Calculated properties

When a rutile cell of 16 TiO2 formula units with substitution of 1 Dy for Ti and 1 F for O (lowest arrangement found, stress-free, space group Cm) is calculated with r²SCAN+rVV10 (remark: not checked against measurements; the rutile cell can't hold a distortion that may lower it; 4f levels left out), the proportion of the valence band edge derived from oxygen states is 0.98, the Ti weight at the conduction band minimum (CBM) is 0.95 and the O weight at the conduction band minimum (CBM) is 0.05.